Computed values

[r2SCAN] rhombohedral LaAlO3 (R-3c), vacancy of O next to a vacancy of O, in its lowest form at each charge (remark: rough, as the host's stress is far from linear; not checked against measurements): pressure coefficient of the transition level's height above the valence band (+1/0) = -6 meV/GPa, pressure coefficient of the transition level's depth below the conduction band (+1/0) = 0 meV/GPa
[HSE06] bixbyite In₂O₃, substitutional C impurity at the O site next to a substitutional Al impurity at the In site, ground-state structure at each charge state q (remark: an unsure charge correction; not checked against measurements): pressure coefficient of the transition level's height above the valence band (+4/+2) = -16 meV/GPa, pressure coefficient of the transition level's depth below the conduction band (+4/+2) = 53 meV/GPa